tetragonal BaPt2Cu4 (I4/mmm, #139) by hybrid DFT (HSE06) (remark: without LO-TO splitting) => highest phonon wavenumber at q = 0 (without LO–TO splitting) 209 cm⁻¹
trigonal NaFeO6Br (P312, #149) by SCAN (remark: doubtful: it includes the strain energy of another functional's geometry) => ΔHf -0.70 eV atom⁻¹
cubic TaFe4Pd (F-43m, #216) by DFT (PBEsol) => incompressibility 230 GPa
cubic Ru4NiPt3P4 (P-43m, #215) by DFT (PBEsol) (remark: without LO-TO splitting) => highest phonon wavenumber at q = 0 (without LO–TO splitting) 435 cm⁻¹
tetragonal CaGe2Ir2 (I4/mmm, #139) by r2SCAN-L => theoretical band gap 0.00 eV
trigonal ZrSn2S4Se2 (P3m1, #156), P = 3 GPa by r2SCAN+D3(BJ) => volume per atom 22.1 A^3/atom
ScWV4 (F-43m) by hybrid DFT (HSE06) => lowest optical-branch frequency at the BZ center (negative for an imaginary mode) -127.3 cm⁻¹
rhombohedral LiAuH2 (R-3m, #166) by B1WC => theoretical band gap 1.07 eV
rhombohedral HgGa2Se2 (R-3m, #166) by DFT (r2SCAN) => lowest optical-branch frequency at the BZ center (negative for an imaginary mode) 13.35 cm⁻¹, mean electronic dielectric constant ε∞ 6.853, static refractive index n(0) averaged over directions 2.618
monoclinic TaNbPt2Pd8 (C2/m, #12) by CHGNet 0.3.0 (machine-learned potential) => lowest optical-branch frequency at the BZ center (negative for an imaginary mode) 24.08 cm⁻¹
tetragonal CaZn2Ga4 (I4/mmm, #139) by DFT (r2SCAN) => electronic DOS in a window of about ±0.2 eV centered on the Fermi energy 0.273 states/eV per atom
AlB2-type zirconium diboride, under +6.75% shear between [11-20] and [1-100] by rev-vdW-DF2 (remark: without LO-TO splitting) => highest phonon wavenumber at q = 0 (without LO–TO splitting) 858 cm⁻¹
CeLiGe (P63/mmc) by GAM (remark: doubtful) => ΔHf -0.37 eV atom⁻¹
rock-salt barium telluride (Fm-3m, #225), (110) biaxial strain, ε∥ = +3%, ε⊥ = 0 by DFT (PBEsol) => mean NN distance 3.527 Å, d_min(Ba–first shell) 3.527 Å, maximum first-shell bond length around barium 3.579 Å
PtGeS (P213) by DFT (PBEsol) => incompressibility 154 GPa
Sc3C2 (P-3m1), at 10 GPa by DFT (PBEsol) => theoretical band gap 0.00 eV
Sc2NbSi2 (P4/mbm) by DFT (r2SCAN) => ΔHf -0.72 eV atom⁻¹
CdAl4As4Se (R3m) by DFT (PBEsol) (remark: doubtful) => electron band mass 0.10 m₀
hexagonal AuZn5 (P-62m, #189), biaxially strained by -1.5% in the (0001) plane by MACE-MPA-0 (machine-learned potential) (remark: without LO-TO splitting) => highest phonon wavenumber at q = 0 (without LO–TO splitting) 156 cm⁻¹
beta-hafnium molybdate, -1.5% axial strain in the [100] direction by DFT (PBEsol) (remark: without LO-TO splitting) => highest phonon wavenumber at q = 0 (without LO–TO splitting) 1008 cm⁻¹
tetragonal Au2AgIn2Sn (P-4m2, #115) by rMS-RPBEl => ΔHf -0.19 eV atom⁻¹
orthorhombic MgScZr2 (Pmm2, #25) by SevenNet-l3i5 (machine-learned potential) => VRH shear modulus G 17.91 GPa, modulus of elasticity (Hill average) 48.41 GPa, Poisson's ratio (Hill) 0.352, longitudinal wave speed cL in a polycrystal 4.179 km s⁻¹, polycrystalline transverse sound velocity 1.999 km s⁻¹, Debye temperature from elastic wave velocities 234.3 K
hexagonal vanadium monoselenide (VSe) (P63/mmc, #194), +2% axial strain in the [0001] direction by DFT (PBEsol) (remark: not the ground state) => magnetic moment per atom 1.00 μB/atom
GeC (P42/mnm) by hybrid DFT (HSE06) => theoretical band gap 3.02 eV